Calculated properties

Task: estimate the rSCAN result for antifluorite dilithium telluride (+0.75% uniaxial strain along [001]) (remark: without LO-TO splitting).
Answer: maximum zone-center phonon frequency (no LO-TO splitting) 299 cm^-1

Q: What does DFT-LDA give for a sheet of Sb2SeTe2 (-0.8% biaxial strain in its plane) (remark: doubtful)?
A: The valence band maximum below the vacuum level is 5.00 eV.

Task: estimate the HSE result for cubic SrTiO3 (strontium titanium oxide) (Pm-3m) (at 20 GPa).
Answer: calculated minimum vertical band gap 3.776 eV
Experimentally, SrTiO3 (cubic perovskite, Pm-3m) at ambient pressure has a smallest direct gap of 3.75 eV.

Task: estimate the r²SCAN result for Ta3NbC4 (Pm-3m).
Answer: E_f -0.72 eV/atom

Task: estimate the DFT-LDA result for monoclinic Ge2PdPt5Si (Pm).
Answer: D(E) averaged from about 0.2 eV below to about 0.2 eV above E_F 0.234 states/eV per atom

Q: What does DFT-LDA give for rhombohedral O8Si3Ti (R-3m) (-0.75% biaxial strain in the (11-20) plane)?
A: The calculated minimum vertical band gap is 4.333 eV.

Q: What does MS2 give for cubic barium titanium oxide (+5.4% shear strain between [001] and [110])?
A: The electron effective mass is 0.60 m₀.
Experiment gives BaTiO3 (P4mm) an electron mass of 6.5 m_e (n-type).

Q: What does GGA-PBEsol give for orthorhombic Ba2SiO4 (Pnma) (remark: doubtful)?
A: The shortest Ba nearest-neighbour distance is 2.594 Å.

Task: estimate the PET-MAD-S 1.6 (machine-learned potential) result for GeSi2 (Cm) (+2% uniaxial strain along [100], other dimensions held).
Answer: energy relative to the unstrained structure 4.103 meV atom⁻¹ and uniaxial tensile stress (negative in compression) 3.120 GPa

Q: What does MACE-MPA-0 (machine-learned potential) give for tetragonal Pd2PrSb2 (I4/mmm)?
A: The E_f is -0.80 eV/atom.

Q: What does PET-OMat-S (machine-learned potential) give for monoclinic GeO6Si2 (C2) (+4.5% shear strain between [010] and [100]) (remark: without LO-TO splitting)?
A: The maximum zone-center phonon frequency (no LO-TO splitting) is 1092 cm^-1.

Q: What does RPBE give for orthorhombic AsBiMg5P2Zn (Amm2)?
A: The calculated E_g is 0.19 eV.